formula; case; method; remark; shortest Pb–X distance (X = any atom) [Å]
an extra Pb atom in organosilicate glass (SiCOH) with CH2 as a quarter of its bridges; charge 0, mean over cells' lowest sites; DFT (r2SCAN); "this method missed its lab check; the glass is a bond-switching model"; 1.86